When Sb on Ir's site in Ir (Fm-3m) is calculated with RPBE on r2SCAN geometries (remark: not checked against measurements), the dissolution energy of Sb, referenced to bulk Sb is 1.18 eV.
When HfS2 (P-3m1) with V on 11.1% of the Hf sites (1.7×10²¹ cm⁻³) (bulk layered crystal, periodic array of neutral dopants, at the undoped r2SCAN+rVV10 lattice, no spin-orbit coupling) is calculated with LAK on r2SCAN+rVV10 geometries (remark: not checked against measurements), the calculated band gap of the pristine host is 1.619 eV.
We ran r2SCAN+rVV10 on the added Co atom (originally bonded to 4 Cl) carrying 1 CH3CN on CoCl2(10-14) with one added CoCl2 unit (1.49 nm² cell) and found that its atoms-in-molecules (AIM) Bader charge of Co is 1.22 e, its total Bader charge on the ligands is 0.05 e, its outward displacement Δz of the cobalt atom is 0.61 angstrom, its shortest bond distance from the Co atom to the surface is 2.22 angstrom and its remaining back-bond count of the Co atom to the surface is 3.
We ran PBEsol on HSE06 geometries on a defect pair of silicon-site vanadium and antisite carbon on the silicon sublattice in 4H-silicon carbide (4H polytype, charge -1, spin 1, on the quasi-cubic site of Si and the quasi-cubic site of Si, about C1 symmetry, nucleus: Si with 4 C at 1.83 to 1.90 Å, 3.13 Å from the atom with the most spin) (remark: the isotropic part lacks core polarization) and found that its isotropic hyperfine interaction with the ²⁹Si nucleus is -28.3 MHz and its anisotropic ²⁹Si hyperfine constant b (A∥ = a + 2b) is -0.92 MHz.
We ran HSE on an O vacancy near the o-Hf0.5Zr0.5O2(100)/a-Al2O3 interface (at a depth of 5.1 Å in amorphous Al2O3 from interface 2, 3-fold coordinated by Al) (remark: one site in one model; shallow levels aren't counted; a lower structure may be missing) and found that its lowest-formation-energy charge state at the VBM of orthorhombic Hf0.5Zr0.5O2 is 2 e and its q_stable at EF = E_CBM of orthorhombic Hf0.5Zr0.5O2 is 0.00 e.
We ran DD-PBE0 on HSE06 geometries on B on Si's site next to interstitial K in α-quartz SiO2 (P3221) (charge +1, spin 1/2, about C1 symmetry, nucleus: O with 2 Si at 1.59 to 1.62 Å, 2.6 Å from the atom with the most spin) and found that its ¹⁷O Fermi contact term is -2.62 MHz, its A_dip(¹⁷O) (A∥ = A_iso + 2A_dip) is -2.61 MHz, its oxygen-17 quadrupole coupling constant (QCC) is -5.03 MHz and its ∫(ρ↑ − ρ↓) dV over the atom's Voronoi cell is 0.011 electrons.
When an O atom (bonded to 3 Ga; 3.04 Å from the defect) at interstitial H (charge -1; as H on metal; nearest metals Ga at 1.5 Å, Ga at 2.4 Å, Ga at 3.1 Å, Ga at 3.2 Å and Ga at 3.3 Å) in amorphous Ga2O3 is calculated with HSE06 on r2SCAN geometries (remark: such values missed their lab check; a learned potential made the glass; usually not the lowest form at this charge), the ¹⁷O NMR quadrupolar coupling parameter C_Q is 5.82 MHz.
We ran DD-PBE0 on hydrogen interstitial in low-density a-InGaZnO4 with a density of 5.24 g cm⁻³ (number of atoms: 168, sample index: 1, Fermi level: CBM, reference: ½H2) (remark: a learned potential made the glass; not checked against measurements) and found that its ΔEf of the most stable configuration among the sites, q = +1 is -0.26 eV.
When a sulfur interstitial defect (S(i)) in cobalt monosilicide (CoSi) (P2_13) (lowest-energy site, S coordinated by 3 Co and 2 Si, host Si pushed off lattice sites) is calculated with r²SCAN, the partial charge on sulfur from Bader analysis is -1.32 e and the volume of the S atom's Bader basin is 13.5 Å3.
We ran PBE0-D3(BJ)//ωB97X-D3(BJ) on the gas-phase dissociative electron attachment e⁻ + VH(NHMe)3 → V(NHMe)3 + H⁻ (remark: not checked against measurements) and found that its thermochemical onset at 0 K is 1.74 eV.
We ran GGA-PBEsol on the band of the symmetric Si-N stretch of N bonded to Hf and two Si (one mode per cell) at the reacting site after the step N-HfCl(NH2)2* + NH3 → N-Hf(NH2)3* + HCl (earlier: HfCl4 binds at N-H and loses Cl as HCl, then NH3 replaces the grafted group's Cl with NH2, releasing HCl (twice)) on β-Si3N4(0001) with 6.0 NH2 and 6.0 NH per nm² (1.5 nm² cell) (remark: not checked against measurements; the product may have lower forms; less sure, as it couples to atoms that were held; rough, from few k-points) and found that its in-plane IR intensity per cell (x + y) is 300 km/mol.
When the transition state of the gas-phase protolysis In(CH3)2I + HI → In(CH3)I2 + CH4 (singlet path) is calculated with ωB97X-D3(BJ), the interatomic distance R(H-C) of the incipient bond is 1.64 angstrom and the Mayer bond order (MBO) of the H–C bond being formed is 0.23.
When a defect pair of the gallium self-interstitial and gallium-site boron (Ga(i)–B(Ga)) in wurtzite gallium(III) nitride (most stable geometry for each charge state) is calculated with HSE (remark: not checked against measurements), the relaxation volume for q = +1, EF at the VBM is 14.1 Å3, the relaxation volume at charge +1, Fermi level at the bottom of the conduction band is 20.2 Å3, the change in formation energy per unit tensile biaxial strain in the (001) plane for charge state +1 with the Fermi level at the valence band maximum is -337 meV/%, the strain sensitivity of the defect formation energy under [100] uniaxial tensile stress, signed minimum over orientations (q = +1, Fermi level at VBM) is -144 meV/% and the maximum strain derivative of the defect formation energy over orientations, uniaxial tension along [100], charge state +1, Fermi level at the VBM is -55 meV/%.
We ran HSE06 on r2SCAN geometries on a Zn atom (bonded to 5 O at 2.02 to 2.18 Å) in a-GaZnO (Ga:Zn = 1:1) (quenched structure 8, no defects) (remark: such values missed their lab check; a learned potential made the glass) and found that its QCC C_Q for Zn-67 is 15.0 MHz.
We ran optB88-vdW on rev-vdW-DF2 geometries on an ordered monolayer of the carboxylic acid C8H8O2 (R-COOH → RCOO* + ½ H2, R = benzyl) on bare (100)-oriented copper surface (remark: this kind of calculation missed its lab check) and found that its surface coverage that minimizes the energy per molecule (out of 3.94, 4.51 and 5.26) is 3.94 molecules/nm².
When atomic iodine adsorbed on the (0001) surface of ruthenium metal (Ru) (P6_3/mmc) (unreconstructed stepped (01-19), A/B alternating step sequence, 10.5 Å mean terrace width, I at the A step (close-packed, square microfacet) every 8.1 Å along the step, bonded to 2 edge, 2 foot and 1 terrace Ru) is calculated with r2SCAN+rVV10 on rescaled PBEsol geometries (remark: not checked against measurements), the energy relative to the most stable terrace site is -0.12 eV.